According to rigid-ion Morse (force field), GeSiO4 [C2] has a volume of 17.6 Å³ per atom.
At the PBE+D3(BJ) level, tungsten molybdenum sulfide (WMo3S8) [Pmm2] shows a longest distance from W to its first shell of neighbours of 2.405 Å.
At the SCAN level, barium strontium titanium oxide (BaSrTi2O6) [P4/mmm] shows a mean electron effective mass of 0.62 electron masses.
According to r2SCAN, AuCu2Sn intermetallic [Pmmn] (+2.25% shear strain between [001] and [010]) has a density of states within about 0.2 eV of the Fermi level of 0.249 states/eV per atom, an energy relative to the unstrained cell of 0.450 meV/atom and a shear stress of 0.466 GPa.
According to PBEsol, LaTiNO2 [I2_12_12_1] has a volume of 12.1 Å³ per atom.
At the PBE level, Sn2HgSeTe2 [P-3m1] shows a volume of 29.8 Å³ per atom.
According to RPBE, strontium manganese cobalt arsenide (SrMnCoAs2) [I-4m2] (-0.8% biaxial strain in the (001) plane) (remark: doubtful) has a theoretical band gap of 0.00 eV.
At the PET-OMat-S (machine-learned potential) level, CoRuSi2 [P4/mmm] shows a bulk modulus of 223 GPa.
At the r2SCAN level, lanthanum scandium oxide (La5ScO9) [Cm] shows a mean electron effective mass of 2.10 electron masses.
According to PBEsol, lead zirconium titanium oxide (Pb3ZrTi2O9) [Cm] (+0.5% biaxial strain in the (001) plane) has a lattice constant a of 10.12 Å, a lattice constant b of 5.640 Å, a lattice constant c of 6.950 Å, a density of 7.981 g/cm³, a mean distance to the nearest neighbour of 2.015 Å and a shortest distance from Zr to its first shell of neighbours of 1.969 Å.
At the PBE level, HfAl2 [Fd-3m] shows a lowest optical phonon at the zone centre (negative if imaginary) of 113.1 cm⁻¹.
According to PBEsol, Hf8Al4CN3 [P-3m1] (+4.5% biaxial strain in the (0001) plane) has a lattice constant a of 3.329 Å, a lattice constant c of 27.51 Å, a density of 9.998 g/cm³, a mean distance to the nearest neighbour of 2.436 Å, a shortest distance from Hf to its first shell of neighbours of 2.261 Å and a longest distance from Hf to its first shell of neighbours of 2.277 Å.
According to PBEsol, orthorhombic Mo2C (+2% biaxial strain in the (001) plane) has a volume of 12.5 Å³ per atom.
According to MACE-MPA-0+D3(BJ) (machine-learned potential), calcium gallium hafnium oxide (CaGa2HfO6) [R-3] (at 3 GPa) has a volume of 12.7 Å³ per atom.
At the PET-OMat-S+D3(BJ) (machine-learned potential) level, LiInCl4 [R-3m] shows a lowest optical phonon at the zone centre (negative if imaginary) of -98.61 cm⁻¹.
At the PBE level, Fe7Pt8Co intermetallic [Cmmm] shows a net magnetic moment of 1.55 μB per atom.